{"formula": "scandium orthoaluminate", "sg": "Cm, #8", "case": "ε_biax = +1.5% in the (100) plane", "xc": "PET-OMat-S+D3(BJ) (machine-learned potential)", "energy difference ΔE with respect to the unstrained lattice [meV per atom]": 3.207, "average in-plane normal stress (+ tensile, − compressive) [GPa]": 3.096}
{"formula": "Mo2 Pd1 Ru1", "sg": "P4/mmm, #123", "xc": "GGA-PBE", "D(E) averaged from about 0.4 eV below to about 0.4 eV above EF [states/eV per atom]": 1.016}
{"formula": "SnS2", "case": "sheet", "xc": "GLLB-SC", "theoretical Eg (direct) [eV]": 3.047}
{"formula": "F7 Li1 Mn2", "sg": "C2/c, #15", "xc": "PBE+U", "formation energy per atom [eV/atom]": -2.87}
{"formula": "Ge1 O6 Si2", "sg": "C2, #5", "case": "under uniaxial strain of +2.4% in the [001] direction", "xc": "DFT-LDA", "energy difference ΔE with respect to the unstrained lattice [meV per atom]": 2.303, "uniaxial normal stress (compression negative) [GPa]": 2.475}
{"formula": "InCu7O4", "sg": "C2/m", "case": "-1% uniaxial strain along [001]", "xc": "GGA-PBE", "cell volume per atom [Å³/atom]": 14.7}
{"formula": "ordered Ga₀.₂Al₀.₈As", "sg": "Cm, #8", "xc": "GGA-PBEsol", "directional harmonic mean hole mass ⟨1/mh*⟩⁻¹ [m_e]": 0.203}
{"formula": "indium trichloride", "case": "freestanding sheet", "xc": "BLYP", "valence band maximum below the vacuum level [eV]": 7.73}
{"formula": "elemental selenium", "sg": "C2/m, #12", "xc": "WC", "remark": "doubtful", "D(E) averaged from about 0.2 eV below to about 0.2 eV above EF [states/eV per atom]": 0.176}
{"formula": "1T-niobium(IV) selenide", "sg": "P-3m1, #164", "xc": "TPSS", "D(E) averaged from about 0.2 eV below to about 0.2 eV above EF [states/eV per atom]": 0.537, "mean Fermi speed [10⁵ m/s]": 5.236}
{"formula": "ordered In₀.₂₅Ga₀.₂₅Al₀.₅N", "sg": "P3m1, #156", "xc": "GGA-PBEsol", "lattice parameter a [Å]": 3.226, "unit cell dimension c [Å]": 10.55, "density [g/cm³]": 5.144, "average nearest-neighbor distance [Å]": 1.932}
{"formula": "NaVGe3O8", "sg": "P-1", "xc": "PBE+U", "theoretical band gap on the k-point mesh, which may exceed the true gap (0 if below 0.1 eV) [eV]": 1.70}
{"formula": "B2 Pb1 S7 Sc2", "sg": "R32, #155", "xc": "r²SCAN", "cell volume per atom [Å³/atom]": 29.9}
{"formula": "IrCo2Pt", "sg": "I-4m2", "case": "+1% biaxial strain in the (100) plane", "xc": "GGA-PBEsol", "cell volume per atom [Å³/atom]": 12.6}
{"formula": "N7 Nb4 Ta3", "sg": "C2/m, #12", "xc": "DFT-LDA", "cell volume per atom [Å³/atom]": 10.4}
{"formula": "Ge2 Ni1 Pd1", "sg": "P2₁/m, #11", "case": "ε_biax = +3% in the (001) plane", "xc": "SevenNet-l3i5 (machine-learned potential)", "energy difference ΔE with respect to the unstrained lattice [meV per atom]": 5.430, "average in-plane normal stress (+ tensile, − compressive) [GPa]": 1.949}